Calculated properties

| crystal | space group | system | theory | remark | result |
|---|---|---|---|---|---|
| aqueous cleavage of the Si-Cl bond of Si(OSiH3)2(OH)-Cl (a cluster model of SiO2 with leftover Cl) by F⁻ | - | with 3 extra explicit water molecules and 1 M etchant, via an associative route | ωB97M-V/SMD//B3LYP-D4 | this method missed its lab check | ΔG‡ component at 25 °C from the electronic energy in vacuum -142.2 kJ mol⁻¹; continuum solvation contribution to the Gibbs energy of activation at 25 °C 85.6 kJ mol⁻¹; ΔZPE term of the free-energy barrier ΔG‡ at 25 °C 15.7 kJ mol⁻¹; thermal enthalpy part of the Gibbs energy barrier at 25 °C -5.6 kJ mol⁻¹; entropic component of the activation free energy (−TΔS, 25 °C) 69.6 kJ mol⁻¹ |
| boron nitride | F-43m, no. 216 | Bi_N at the (111) CTB, twinned by rotation, not reflection, net charge 0 | r2SCAN | not checked against measurements | E<sub>seg</sub> at the site nearest the fault plane, negative for binding -0.422 eV; Δγ per 1% of sites (dilute random solution estimate) -5.0 mJ/m² |
| gaseous MoClBr⁺ | - | quartet, cation of: bromochloromolybdenum | ωB97X-D3(BJ) | - | harmonic vibrational frequency of mode 1 of 3 (ascending order) 74 cm^-1; harmonic vibrational frequency of mode 2 of 3 (ascending order) 350 cm^-1; harmonic vibrational frequency of mode 3 of 3 (ascending order) 494 cm^-1 |
| gas-phase reaction BCl3(SMe2) → BCl3 + Me2S | - | - | PBE0-D3(BJ) | - | interatomic distance from boron to the sulfur atom of the leaving ligand in the reactant 1.997 Å; summed Wiberg-Mayer bond order to the departing ligand 0.76; relaxed force constant of the breaking bond 115 N/m; net Bader charge on the leaving group in the reactant 0.19 e; electronic bond dissociation energy without fragment relaxation 176 kJ mol⁻¹ |